When the V2Sr2O7(110) surface (space group C2/m) (t_film = 5.9 Å) is calculated with LDA+U, the electron affinity (EA) is 2.68 eV.
We ran AM05 on the ZnCd4Se2Te3(11-20) surface (space group R3m) (t_film = 4.4 Å) and found that its electron affinity (EA) is 3.26 eV.